crystal  space group  system  theory  result  lab value
Ti2CO2  Pnnm  -  r²SCAN+rVV10  density 4.34 g/cm³; energy above competing phases 208 meV/atom; cohesive energy 6.89 eV/atom; states at Fermi level 0.03 per eV per atom  -
BaBiSbSe2  Pm  -  r²SCAN  density 6.02 g/cm³; energy above competing phases 43 meV/atom; cohesive energy 3.46 eV/atom; states at Fermi level 0.06 per eV per atom  -
AuMoN  P4mm  -  r²SCAN  density 12.21 g/cm³; energy above competing phases 300 meV/atom; cohesive energy 4.68 eV/atom; states at Fermi level 0.46 per eV per atom  -
Mn2GaC  P6_3/mmc  -  r²SCAN  density 7.04 g/cm³; energy above competing phases 14 meV/atom; cohesive energy 4.39 eV/atom; states at Fermi level 0.32 per eV per atom  -
LuTaRu4Sn2  I41/amd  -  r²SCAN  density 12.59 g/cm³; energy above competing phases -111 meV/atom; cohesive energy 6.03 eV/atom; states at Fermi level 0.02 per eV per atom  -
Zn4SnO5  Pca2_1  -  r²SCAN+rVV10  density 5.64 g/cm³; energy above competing phases 62 meV/atom; cohesive energy 4.01 eV/atom  -
Si2Se3  C2  -  r²SCAN+rVV10  density 3.70 g/cm³; energy above competing phases 37 meV/atom; cohesive energy 3.96 eV/atom  -
ScAlSe3  Pnma  NSP calculation  r²SCAN+rVV10  density 4.25 g/cm³; cohesive energy 4.66 eV/atom  -
Fe2MoO5  P2_1/m  -  r²SCAN+U  density 4.19 g/cm³; energy above competing phases 121 meV/atom  -
AsO  P2_1/c  -  r²SCAN+rVV10  density 4.63 g/cm³; cohesive energy 3.83 eV/atom  -
Cr2GeN  Cmcm  -  r²SCAN  density 6.75 g/cm³; energy above competing phases 84 meV/atom; cohesive energy 4.26 eV/atom; states at Fermi level 0.69 per eV per atom  -
L12 Mn3Ir  Pm-3m  -  r²SCAN  density 10.66 g/cm³; energy above competing phases -57 meV/atom; cohesive energy 4.57 eV/atom; states at Fermi level 0.37 per eV per atom  density = 11070 kg/m³ (L12 (AuCu3 type))
WBO4  I4_1/a  -  r²SCAN+U  density 9.02 g/cm³; energy above competing phases 209 meV/atom  -
GaSe  Iba2  -  r²SCAN+rVV10  density 5.34 g/cm³; energy above competing phases 130 meV/atom; cohesive energy 3.40 eV/atom  GaSe (phase not stated): density = 5.03 g/cm³ (298 K)
SrY2ZnO5  P4/ncc  -  r²SCAN  density 5.80 g/cm³; energy above competing phases 47 meV/atom; cohesive energy 5.99 eV/atom  -
MnCo3Al3  R-3m  -  r²SCAN  density 5.73 g/cm³; energy above competing phases 195 meV/atom; cohesive energy 4.31 eV/atom; states at Fermi level 0.41 per eV per atom  -
ordered NiSb0.5P0.5  P2_1/c  -  r²SCAN+rVV10  density 7.72 g/cm³; energy above competing phases 56 meV/atom; cohesive energy 4.39 eV/atom; states at Fermi level 0.42 per eV per atom  -
CaRu2Si  Pnma  -  r²SCAN  density 6.81 g/cm³; cohesive energy 5.07 eV/atom; states at Fermi level 0.897 per eV per atom  -
NiSb2Te5  R-3m  -  r²SCAN+rVV10  density 6.94 g/cm³; energy above competing phases 65 meV/atom; cohesive energy 2.98 eV/atom; states at Fermi level 0.41 per eV per atom  -
Sr2CoGaO5  Cc  -  r²SCAN+U  density 5.28 g/cm³; energy above competing phases 3 meV/atom  -
Gd4MgMnCr2O12  P-1  -  r²SCAN+U  density 7.46 g/cm³; energy above competing phases 8 meV/atom  -
InSbO3  P2_1/c  -  r²SCAN+rVV10  density 6.69 g/cm³; energy above competing phases 95 meV/atom; cohesive energy 4.38 eV/atom  -
Ti4NbAl  Cmmm  -  r²SCAN  density 5.08 g/cm³; energy above competing phases 43 meV/atom; cohesive energy 4.95 eV/atom; states at Fermi level 0.77 per eV per atom  -
NbInSn  P4/mbm  -  r²SCAN  density 7.54 g/cm³; energy above competing phases 94 meV/atom; cohesive energy 4.07 eV/atom; states at Fermi level 0.34 per eV per atom  -
YMnBO5  P21/c  -  r²SCAN+U  density 4.57 g/cm³; energy above competing phases 19 meV/atom  -
ScCr3As3  P6_3/mmc  -  r²SCAN+rVV10  density 5.76 g/cm³; energy above competing phases 227 meV/atom; cohesive energy 3.99 eV/atom; states at Fermi level 0.57 per eV per atom  -
CuF2  I4_1/amd  -  r²SCAN  density 4.52 g/cm³; cohesive energy 3.63 eV/atom  CuF2 (P21/c): density = 4.85 g/cm³, cohesive energy = 3.55 eV per atom (heats of formation)
Fr2BiCu3F11  Cm  -  r²SCAN+U  density 5.87 g/cm³; energy above competing phases 26 meV/atom  -
Y4B  Pmma  -  r²SCAN  density 4.44 g/cm³; energy above competing phases 28 meV/atom; cohesive energy 4.69 eV/atom; states at Fermi level 0.72 per eV per atom  -
Ga2Sn2O5  Pbcn  -  r²SCAN  density 5.90 g/cm³; energy above competing phases 37 meV/atom; cohesive energy 4.68 eV/atom  -
NbMoMn3P5  R3m  -  r²SCAN+rVV10  density 5.89 g/cm³; energy above competing phases 75 meV/atom; cohesive energy 4.74 eV/atom; states at Fermi level 0.59 per eV per atom  -
Zr6N7  Cmcm  -  r²SCAN  density 6.76 g/cm³; energy above competing phases 14 meV/atom; cohesive energy 7.07 eV/atom; states at Fermi level 0.20 per eV per atom  -